Sc2Zn3Ga3 (Pmmm) | r²SCAN | dip position in the reflection spectrum: 700 nm | minimum reflectance of the dip: 55 %
MgRuB (No. 63) | r²SCAN | dip position in the reflection spectrum: 650 nm | minimum reflectance of the dip: 33 %
AgAuTe (No. 216) | r²SCAN | dip position in the reflection spectrum: 670 nm | minimum reflectance of the dip: 34 %
SrRhZnSn2 (No. 129) | r²SCAN | dip position in the reflection spectrum: 740 nm | minimum reflectance of the dip: 54 %
CrMnCoSi (No. 216) | r²SCAN | dip position in the reflection spectrum: 660 nm | minimum reflectance of the dip: 44 %
Rh5IrZn6 (Cmmm) | r²SCAN | dip position in the reflection spectrum: 590 nm | minimum reflectance of the dip: 43 %
NiAuIn2 (No. 44) | r²SCAN | dip position in the reflection spectrum: 420 nm | minimum reflectance of the dip: 52 %
CaY2Mg3 (P4/mmm) | r²SCAN | dip position in the reflection spectrum: 490 nm | minimum reflectance of the dip: 51 %
Ca4Au2N (No. 139) | r²SCAN | dip position in the reflection spectrum: 420 nm | minimum reflectance of the dip: 19 %
SrMgSn (No. 189) | r²SCAN | dip position in the reflection spectrum: 410 nm | minimum reflectance of the dip: 53 %
Hf5CuSn3 (No. 193) | r²SCAN | dip position in the reflection spectrum: 650 nm | minimum reflectance of the dip: 44 %
Ca2Cu4AsP3 (P-4m2) | r²SCAN | dip position in the reflection spectrum: 580 nm | minimum reflectance of the dip: 29 %
TiPd5Cu2 (No. 139) | r²SCAN | dip position in the reflection spectrum: 490 nm | minimum reflectance of the dip: 64 %
Hf4PdZn (No. 65) | r²SCAN | dip position in the reflection spectrum: 520 nm | minimum reflectance of the dip: 51 %
Sr2LaSe3 (No. 12) | r2SCAN+rVV10 | dip position in the reflection spectrum: 750 nm | minimum reflectance of the dip: 7 %
BiCoRhO6 (No. 149) | r2SCAN+U | dip position in the reflection spectrum: 560 nm | minimum reflectance of the dip: 16 %